Calculated properties

[RuF2(OH)2(H2O)2]− in water, octahedral structure, 2S + 1 = 2 by ωB97M-V/SMD//B3LYP-D4 with no outer waters → WBI of the Ru-F bond 0.40, Wiberg index W_Ru–OH 0.52, ruthenium–water Wiberg bond order (WBO) 0.29